DFT results

short-circuited Mo(110)/Hf₀.₅Zr₀.₅O₂(001)/Mo(110) capacitor with a polar Pca2_1 film, 6 cation planes thick, ordered alloy, bcc Mo strained to fit the film, abrupt single-domain model, polarization counted from cubic fluorite, at the interface that the polarization points away from by r²SCAN+rVV10 (remark: not checked against measurements) -> surface density of contacts between the film's Zr and the electrode's Mo 13.9 per nm², d_min(Zr_film–Mo_electrode) 2.93 Å, average Zr(film)–Mo(electrode) contact distance 3.41 Å